Calculated properties

Formula; Symmetry; measured; Functional; Remark; Formation energy per atom [eV atom⁻¹]
Co2AlSi (cobalt aluminum silicide); Fm-3m; -; DFT (LDA); -; -0.68
Na2UO4 (sodium uranium oxide); I4/mmm; Na2UO4 (α, Pbam): formation enthalpy -1897.3 kJ/mol (298.15 K, solution calorimetry); DFT-r2SCAN; -; -2.73
ordered Al0.5In0.5GaNAs; Pm; -; DFT-PBEsol; -; -0.29
ZnTaPt2; Pmm2; -; DFT (LDA); doubtful: it includes the strain energy of another functional's geometry; -0.50
ordered RuNiGe0.5Si0.5; P4mm; -; MACE-MPA-0 (machine-learned potential); -; -0.32
Y3Sc2Ga2N7; I4/mmm; -; r2SCAN+D3(BJ); -; -1.44
HgSbP; Cm; -; rVV10; doubtful: it relaxed to a cell whose proportions differ from the given one's by over 8%; 0.11
AgInSnTe3Se; P1; -; MACE-MPA-0+D3(BJ) (machine-learned potential); -; -0.22
ordered Sr2Zn0.5Cd0.5; Cmmm; -; DFT-r2SCAN; -; -0.18
AlB3N4; P-4m2; -; r2SCAN+D3(BJ); -; -1.20
Pb2AlNbO6; Fm-3m; -; DFT-r2SCAN; -; -2.41
In2Ga3AlN6 (indium gallium aluminum nitride); P3m1; -; DFT-r2SCAN; -; -0.55
ordered CaSn2Se0.5S2.5; Cmmm; -; DFT-HSE06; -; -0.99
La6SbPSe4; C2/m; -; r2SCAN+D4; doubtful: it includes the strain energy of another functional's geometry; -2.09
La2CdCuSi2 (lanthanum cadmium copper silicide); P-6m2; -; MS-PBEl; -; -0.51
La2MnCoSi6 (lanthanum manganese cobalt silicide); Amm2; -; mBEEF; -; -0.43
KCuAgBiCl6; R3; -; PET-OMAD-S (machine-learned potential); -; -0.98
Nb2O5 (niobium oxide); Ama2; Nb2O5 (phase not stated): formation enthalpy -463.2 kcal/mol (298 K); DFT-PBEsol; -; -2.58
Fr2CsBiH2F4; I4/mmm; -; PET-MAD-S 1.6 (machine-learned potential); -; -1.85
SrPbFeBiO6; F-43m; -; OFR2; not the ground state; -1.54
CuAsTe; Pmn21; -; DFT-HSE06; doubtful: it includes the strain energy of another functional's geometry; 0.08
Ti5NbC3 (titanium niobium carbide); P31m; -; DFT-PBEsol; -; -0.65
SrMgO2 (strontium magnesium oxide); P4/nmm; -; DFT-r2SCAN; -; -2.92
Nb3TiC2Ge2; P3m1; -; vdW-DF2; -; -0.51